SrSnF6 (Fm-3m); r²SCAN; calculated electronic band gap 6.70 eV
AuPbCl3 (Pm); GGA-PBEsol; electron band mass 1.32 m₀
K2H2I3Br (P3m1); r²SCAN; electron band mass 0.54 m₀
Ba2TaSnO6 (P4/mmm); r²SCAN; V/N 14.5 Å³ per atom
magnesium selenide (Cmc21); r²SCAN; static dielectric constant 6.7
Nb5Mo3 (Cmmm), fixed V5Mo3 cell; r2SCAN+SOC; D(E) averaged from about 0.2 eV below to about 0.2 eV above EF 0.577 states/eV per atom
Pb4CdSTe4 (R-3m), P = 8 GPa; LDA (remark: without LO-TO splitting); top zone-centre optical mode 219 cm^-1
VCo2Zn (P4/mmm), strained +3% in shear between [110] and [001]; GGA-PBEsol (remark: without LO-TO splitting); top zone-centre optical mode 294 cm^-1